Simulation summary

Within r2SCAN+SOC, W substituting for Ti in Ti6Al2O (Fm-3m) (1 in 24) (remark: doubtful: it includes the strain energy of another functional's geometry) is found to have a substitution energy E_sub of 1.1 eV.

P substituting for S (site 2 of 3) in a sheet of Sn2S3Te (1 in 18) was studied in PET-OMat-S (machine-learned potential), where its substitution energy E_sub equals 1.4 eV.

Within DFT (LDA), a F-on-O substitution (site 1 of 7) in monoclinic Al2Ti2GeO9 (C2/m, no. 12) (1-in-18 replacement) (remark: doubtful: it includes the strain energy of another functional's geometry) is found to have a substitution energy E_sub of 0.8 eV.

An Al-on-Ta substitution in L12 TaCo3 (1-in-8 replacement) was studied in r2SCAN+SOC, where its substitution energy E_sub equals 0.5 eV.

An Ag-on-In substitution (site 1 of 4) in orthorhombic RhIn5 (Pmma, no. 51) (1-in-20 replacement) was studied in DFT-r2SCAN, where its substitution energy E_sub equals 0.4 eV.

Within DFT-PBEsol, a Pb-on-Si substitution in tetragonal Y2RuFeSi2 (P-4m2, no. 115) (1-in-8 replacement) is found to have a substitution energy E_sub of 2.1 eV.

A substitutional Sn dopant in trigonal tellurium (P3_121, no. 152) (1-in-27 replacement) was studied in DFT-r2SCAN (remark: doubtful), where its substitution energy E_sub equals 0.2 eV.

A Rh-on-Ni substitution in B2 nickel monoaluminide (1-in-16 replacement) was studied in DFT-PBEsol, where its substitution energy E_sub equals -0.7 eV.

Within SevenNet-0 (machine-learned potential), an Al-on-Ga substitution (next to 3 As and 1 P) in orthorhombic In5Ga3PAs7 (Pmm2, no. 25) (1-in-6 replacement) is found to have a substitution energy E_sub of -0.4 eV.

A Sc-on-Cu substitution in chalcopyrite copper aluminum diselenide (I-42d, no. 122) (1-in-8 replacement) was studied in BEEF-vdW (remark: doubtful: it includes the strain energy of another functional's geometry), where its substitution energy E_sub equals 0.4 eV.

A Rb-on-Ba substitution in tetragonal BaTeSe2 (P4mm, no. 99) (1-in-8 replacement) was studied in r2SCAN+SOC (remark: doubtful: it includes the strain energy of another functional's geometry), where its substitution energy E_sub equals 2.3 eV.

Within r2SCAN+D3(BJ), a Cd-on-Ga substitution (site 3 of 3) in orthorhombic Ga3AlNAs3 (Pmm2, no. 25) (1-in-12 replacement) is found to have a substitution energy E_sub of 0.8 eV.

Within r2SCAN+D4+SOC, a S-on-Te substitution in chalcopyrite silver indium telluride (1-in-16 replacement) (remark: doubtful: it includes the strain energy of another functional's geometry) is found to have a substitution energy E_sub of -0.4 eV.

Within DFT-PBEsol, a Br-on-S substitution (site 1 of 2) in monoclinic Pb5S2SeTe2 (C2, no. 5) (1-in-6 replacement) is found to have a substitution energy E_sub of -0.2 eV.

Within BEEF-vdW, Au substituting for Co (next to 5 Hf and 2 Zr) in Hf3ZrCo2 (Pmc21) (1 in 8) is found to have a substitution energy E_sub of 0.2 eV.

A Co-on-Ni substitution in trigonal Ti3NiS6 (P-31c, no. 163) (1-in-4 replacement) was studied in DFT-PBEsol, where its substitution energy E_sub equals -0.1 eV.

Hf substituting for Zr in ZrTiAu6 (C2/m) (1 in 4) was studied in PET-OMAD-S (machine-learned potential), where its substitution energy E_sub equals 0.1 eV.

A Sn-on-Cr substitution (site 1 of 2) in rhombohedral CaCr2HfO6 (R3, no. 146) (1-in-8 replacement) was studied in DFT-r2SCAN (remark: doubtful), where its substitution energy E_sub equals 3.6 eV.

Sn substituting for Ge (site 5 of 5) in Ge13Si (R3) (1 in 52) was studied in MACE-MPA-0 (machine-learned potential), where its substitution energy E_sub equals 0.3 eV.

A Sn-on-Sb substitution in tetragonal La2YSb2 (P4/mbm, no. 127) (1-in-16 replacement) was studied in DFT-HSE06, where its substitution energy E_sub equals 0.7 eV.

Within PET-OMat-S (machine-learned potential), an In-on-Pd substitution (site 3 of 3) in monoclinic YPd6Cu6 (C2/m, no. 12) (1-in-12 replacement) is found to have a substitution energy E_sub of -0.2 eV.

Ta substituting for Ti in Ti3Pt (Pm-3n) (1 in 24) was studied in DFT-PBEsol, where its substitution energy E_sub equals 0.2 eV.

Se substituting for P in BaGaP2O8 (C2/m) (1 in 8) was studied in r2SCAN+D4 (remark: doubtful: it includes the strain energy of another functional's geometry), where its substitution energy E_sub equals 4.7 eV.

A Ga-on-Pt substitution in rhombohedral PtPd3Al3Si (R3, no. 146) (1-in-4 replacement) was studied in DFT-HSE06 (remark: doubtful: it includes the strain energy of another functional's geometry), where its substitution energy E_sub equals 3.5 eV.

An Al-on-B substitution in orthorhombic titanium monoboride (Pnma, no. 62) (1-in-16 replacement) was studied in DFT-PBEsol, where its substitution energy E_sub equals 3.1 eV.

Within DFT-PBEsol, Sc substituting for Ti in TiTa2Nb5C4 (P3m1) (1 in 4) is found to have a substitution energy E_sub of 0.7 eV.

A Zn-on-Cu substitution (next to 10 Co and 2 Cu) in monoclinic Co3Cu2 (Cm, no. 8) (1-in-12 replacement) was studied in DFT-r2SCAN, where its substitution energy E_sub equals -0.2 eV.

A Cl-on-S substitution (site 3 of 3) in a sheet of Pt2S3Se (1-in-18 replacement) was studied in r2SCAN+D3(BJ), where its substitution energy E_sub equals 0.8 eV.

Au substituting for Pd (site 1 of 4) in Hf2Pd9Sn (P4/mmm) (1 in 18) was studied in r2SCAN+SOC, where its substitution energy E_sub equals 0.8 eV.

Within DFT-PBEsol, a Cd-on-Al substitution in tetragonal AgCu2AlS4 (I-42m, no. 121) (1-in-4 replacement) is found to have a substitution energy E_sub of 2.2 eV.

A Bi-on-Te substitution (site 1 of 4) in trigonal TiMoTe4 (P-3m1, no. 164) (1-in-24 replacement) was studied in PET-MAD-S 1.6 (machine-learned potential) (remark: doubtful: it includes the strain energy of another functional's geometry), where its substitution energy E_sub equals 1.3 eV.

Sn substituting for Ga (site 2 of 3) in Ga3AlBAs5 (Cm) (1 in 15) was studied in DFT-PBEsol, where its substitution energy E_sub equals 1.3 eV.